Simulation summary

LaYZn2In2 intermetallic [P-3m1] was studied in HSE06 (remark: doubtful: it includes the strain energy of another functional's geometry), where its ΔEf equals -0.56 eV atom⁻¹.
CsKCdO2 (cesium potassium cadmium oxide) [C2/m] was studied in MACE-MPA-0 (machine-learned potential) (remark: without LO-TO splitting), where its ω_max(Γ) equals 444 cm-1.